the reaction Ir(CH2CHCH2)(CO)3* + O* → Ir(CH2CCH2)(CO)3* + OH* on Ir(211) precovered with 7.7 O per nm² (A = 1.82 nm²) was studied in harmonic transition-state theory on RPBE//rev-vdW-DF2 (remark: an adsorbed state may be short-lived; it may split as it lands; the barrier may be too high, as the path starts above the reactants' lowest state; may be too fast, as any rise to the separated fragments isn't counted), where its lg(k_f/s⁻¹) at 200 °C, site-normalised, unit coverages equals -13.6, its lg(k_f/s⁻¹) at 300 °C, site-normalised, unit coverages equals -9.1 and its lg(k_f/s⁻¹) at 400 °C, site-normalised, unit coverages equals -5.9.
Within harmonic transition-state theory on optB88-vdW//rev-vdW-DF2, the reaction Rh(C2H4)2(acac)* → Rh(C2H4)2* + acac* on Rh(111) precovered with 15.9 Zn per nm² (1.57 nm² cell, acac: acetylacetonate) (remark: the same calculation in rev-vdW-DF2 missed its lab check on clean surfaces' barriers; DFT didn't follow the whole path; may be too fast, as any rise to the separated fragments isn't counted) is found to have a log₁₀ of the forward rate constant k_f (s⁻¹) at 200 °C of 5.4, a log₁₀ of the forward rate constant k_f (s⁻¹) at 300 °C of 6.5, a log₁₀ of the forward rate constant k_f (s⁻¹) at 400 °C of 7.4 and a log₁₀ of the surface reaction probability per collision from the gas phase at 300 °C of -2.8.
*CH3CH2I → *CH2CH2I + *H on Ru(0001) predosed with chlorine to 5.9 atoms nm⁻² (A = 1.02 nm²) was studied in harmonic transition-state theory on rev-vdW-DF2 (remark: this method missed its lab check on clean surfaces' barriers; the barrier may be too high, as the path starts above the reactants' lowest state), where its log₁₀ of the forward rate constant k_f (s⁻¹) at 200 °C equals 1.8, its log₁₀ of the forward rate constant k_f (s⁻¹) at 300 °C equals 3.5, its log₁₀ of the forward rate constant k_f (s⁻¹) at 400 °C equals 4.8 and its log10 of the backward rate constant in site⁻¹ s⁻¹ at 300 °C and unit coverages equals 8.5.
Within harmonic transition-state theory on RPBE//rev-vdW-DF2, the reaction SiCH3* + H* → CH4* + Si* on Co/Si-terminated CoSi2(110) is found to have a lg(k_f/s⁻¹) at 200 °C, site-normalised, unit coverages of -8.7, a lg(k_f/s⁻¹) at 300 °C, site-normalised, unit coverages of -4.8, a lg(k_f/s⁻¹) at 400 °C, site-normalised, unit coverages of -2.1 and a log10 of the backward rate constant in site⁻¹ s⁻¹ at 300 °C and unit coverages of -2.8.